gaseous BH2(OH2)⁺, singlet, cation of: aquadihydridoboron; ωB97X-D3(BJ); zero-point energy: 1.295 eV; lowest harmonic wavenumber: 475 cm-1; highest harmonic wavenumber: 3745 cm-1